Computed values

We ran r²SCAN+rVV10 on CrPoBr [P21/m] and found that its magnetic moment is 0.00 μ_B/atom.
We ran r2SCAN on AlTe [R3m] and found that its ρ is 3.92 g/cm3, its energy above the convex hull of competing phases is -3 meV per atom and its cohesion energy is 3.40 eV per atom.
When YGeRuO₆ [No. 163] (double counting: following, bands: pbesol, kelvin: 600) is calculated with PBEsol+DMFT at 600 K, paramagnetic, the PM-phase electronic gap within DMFT is 1.4 eV, the DMFT long-time local moment along one axis in the paramagnetic state, maximum over sites is 2.44 μB and the largest equal-time local moment ⟨m_z²⟩^(1/2) from dynamical mean-field theory (DMFT) is 2.74 μB.
We ran r2SCAN on MnAl3N4 [P3m1] and found that its heat of formation is -1.28 eV per atom.
We ran r²SCAN+U on tetragonal Cr₂CuO₄ [No. 141] and found that its elastic shear modulus is 83 GPa and its Young's modulus is 218 GPa.
When VO₂ [No. 31] is calculated with classical Monte Carlo in a field (on HSE06's couplings and r²SCAN+U's moments), the peak isothermal entropy change per unit volume in a 5 T field is 63 mJ/(cm³ K) and the peak isothermal entropy change in a 5 T field is 13.5 J/(kg K).
We ran r²SCAN+rVV10 on PtY₂Se₅ [No. 12] and found that its magnetic moment is 0.00 μ_B/atom.
We ran r2SCAN on SnGaTi [No. 123] and found that its heat of formation is -0.30 eV per atom.